Simulation summary

When a (110) slab of B2 HfCo (Pm-3m, No. 221) (slab thickness = 13.2 Å) is calculated with PBEsol (remark: not the ground state; doubtful), the net magnetic moment μ is 0.15 Bohr magnetons per atom.

When a (111) slab of Li2O (Fm-3m, No. 225) (slab thickness = 7.9 Å) is calculated with RPBE, the surface energy γ is 0.53 J/m^2.